Simulation summary

Formula, System, Functional, Remark, Stable charge across the gap of β-Ga2O3 [e]
V_O near the a-Al2O3/β-Ga2O3(-201) interface, 5.0 angstroms inside the Al2O3 (amorphous) from interface 1, HSE06, one site in one model; shallow levels aren't counted; a lower structure may be missing, 2